DFT results

ScAl (Pm-3m), Sc-Al divacancy
functional: r²SCAN
remark: not checked against measurements; uses lower magnetic states in which it wasn't relaxed
migration volume: 3.8 Å^3
Vineyard attempt frequency: 44 THz
modulus of the transition state's imaginary vibrational frequency: 2.4 THz